Crystal, System, Method, Remark, ⁷³Ge hyperfine principal value A1 (ordered by increasing magnitude) [MHz], ⁷³Ge hyperfine principal value A2 (ordered by magnitude) [MHz], Largest-magnitude principal value of the ⁷³Ge hyperfine tensor [MHz]
Ge, "substitutional copper dopant (Cu_Ge), at the measured lattice, charge 0, spin 1/2, about Cs symmetry, nucleus: Ge with 4 Ge at 2.45 to 2.46 Å, 3.99 Å from the atom with the most spin, mean of 2 alike", hybrid DFT (HSE06), "probably depends on the cell's size; sensitive to the k-mesh; rough, as it's sensitive to the k-mesh; the isotropic part lacks core polarization", -1.50, -1.97, -9.33